{"compound": "S2As2O9", "space_group": "P21/c", "method": "rVV10", "softest optical mode frequency at q = 0 (negative if unstable) [cm⁻¹]": 27.60}
{"compound": "RuCu3Ti2", "space_group": "Cmmm", "method": "DFT-r2SCAN", "softest optical mode frequency at q = 0 (negative if unstable) [cm⁻¹]": 138.8}
{"compound": "InCdLi2", "space_group": "F-43m", "method": "PET-OMAD-S (machine-learned potential)", "softest optical mode frequency at q = 0 (negative if unstable) [cm⁻¹]": 125.2}
{"compound": "InN", "system": "+2.25% biaxial strain in the (0001) plane", "method": "GFN1-xTB (tight binding)", "softest optical mode frequency at q = 0 (negative if unstable) [cm⁻¹]": 67.31}
{"compound": "Ta3VN5", "space_group": "Cm", "method": "MACE-MPA-0 (machine-learned potential)", "softest optical mode frequency at q = 0 (negative if unstable) [cm⁻¹]": 68.03}
{"compound": "ordered Ga0.25Al0.75P", "space_group": "Pmm2", "system": "-0.75% biaxial strain in the (100) plane", "method": "GAM", "softest optical mode frequency at q = 0 (negative if unstable) [cm⁻¹]": 100.3, "average high-frequency dielectric constant": 7.779, "orientationally averaged refractive index in the long-wavelength limit": 2.789}
{"compound": "Mo5Nb3", "space_group": "Imm2", "method": "DFT-PBEsol", "softest optical mode frequency at q = 0 (negative if unstable) [cm⁻¹]": 106.6}
{"compound": "PtCo3Fe3Mn", "space_group": "P4mm", "method": "DFT (LDA)", "remark": "not the ground state; doubtful", "softest optical mode frequency at q = 0 (negative if unstable) [cm⁻¹]": 138.1}
{"compound": "Ga5As2Bi3", "space_group": "I-4m2", "method": "PET-MAD-S 1.6 (machine-learned potential)", "softest optical mode frequency at q = 0 (negative if unstable) [cm⁻¹]": 40.71}
{"compound": "MgK2I4", "space_group": "Cmmm", "method": "DFT-r2SCAN", "softest optical mode frequency at q = 0 (negative if unstable) [cm⁻¹]": 39.43}
{"compound": "Zn2Au2LaMg", "space_group": "C2/m", "method": "DFT-PBEsol", "remark": "doubtful: it relaxed to a cell whose proportions differ from the given one's by over 8%", "softest optical mode frequency at q = 0 (negative if unstable) [cm⁻¹]": 58.28}
{"compound": "CdAg", "space_group": "Pm-3m", "system": "+2.25% biaxial strain in the (001) plane", "method": "DFT-PBEsol", "softest optical mode frequency at q = 0 (negative if unstable) [cm⁻¹]": 130.0}
{"compound": "La5BaS8", "space_group": "I-4", "method": "PET-OMat-S (machine-learned potential)", "softest optical mode frequency at q = 0 (negative if unstable) [cm⁻¹]": 63.49}
{"compound": "Ru2MoTi3", "space_group": "P4/mmm", "method": "GAM", "softest optical mode frequency at q = 0 (negative if unstable) [cm⁻¹]": 123.6}
{"compound": "LuNbSe4", "space_group": "C2/c", "method": "SevenNet-0 (machine-learned potential)", "softest optical mode frequency at q = 0 (negative if unstable) [cm⁻¹]": 46.63}
{"compound": "BeRbAs", "space_group": "P63/mmc", "method": "DFT-PBEsol", "softest optical mode frequency at q = 0 (negative if unstable) [cm⁻¹]": 56.92}
{"compound": "PdCo3Fe", "space_group": "P21/m", "method": "MACE-MPA-0 (machine-learned potential)", "softest optical mode frequency at q = 0 (negative if unstable) [cm⁻¹]": 108.3}
{"compound": "Mn2Ir4TlAl", "space_group": "P4/mmm", "method": "PET-OMat-S (machine-learned potential)", "remark": "not the ground state", "softest optical mode frequency at q = 0 (negative if unstable) [cm⁻¹]": 81.01}
{"compound": "Zn6HgSe7", "space_group": "R3m", "method": "PET-MAD-S 1.6 (machine-learned potential)", "softest optical mode frequency at q = 0 (negative if unstable) [cm⁻¹]": 19.89}
{"compound": "ordered Cd0.5Zn0.5Se0.5Te0.5", "space_group": "R3m", "method": "DFT-r2SCAN", "softest optical mode frequency at q = 0 (negative if unstable) [cm⁻¹]": 36.51}
{"compound": "SnRu8", "space_group": "I4/mmm", "method": "PET-OMat-S (machine-learned potential)", "softest optical mode frequency at q = 0 (negative if unstable) [cm⁻¹]": 111.6}
{"compound": "LiRa2ReO6", "space_group": "Fm-3m", "method": "PET-MAD-S 1.6 (machine-learned potential)", "softest optical mode frequency at q = 0 (negative if unstable) [cm⁻¹]": 110.4}
{"compound": "NiPtCo2", "space_group": "Amm2", "method": "SevenNet-l3i5 (machine-learned potential)", "softest optical mode frequency at q = 0 (negative if unstable) [cm⁻¹]": 45.30}
{"compound": "Ga2Ti5C3", "space_group": "R-3m", "method": "MACE-MPA-0 (machine-learned potential)", "softest optical mode frequency at q = 0 (negative if unstable) [cm⁻¹]": 82.05}